First-principles data

r²SCAN+rVV10 gives Ga-doped, O-deficient tetragonal Hf0.5Zr0.5O2 (P42/nmc) with Ga on 6.25% of cation sites and compensating vacancies on 1.56% of O sites (clamped to the polar phase's (111) plane at -1% biaxial strain, in its own lowest orientation, one quasi-random Hf15Zr15Ga2O63 cell) (remark: the tetragonal cell is distorted, and is tetragonal only on average) an effective coordination number of Ga of 4.1, a mean bond length of Ga of 1.897 Å, an effective coordination number of Hf of 6.4, a mean bond length of Hf of 2.124 Å, an effective coordination number of Zr of 6.5 and a mean bond length of Zr of 2.144 Å.
r²SCAN+rVV10 gives wurtzite Al0.83Sc0.17N with Ga on 50% of the cation sites (stress-free, one quasi-random Ga24Al16Sc8N48 cell) an effective coordination number of Ga of 4.0, a mean bond length of Ga of 1.951 Å, an effective coordination number of Al of 4.0, a mean bond length of Al of 1.899 Å, an effective coordination number of Sc of 4.0 and a mean bond length of Sc of 2.068 Å.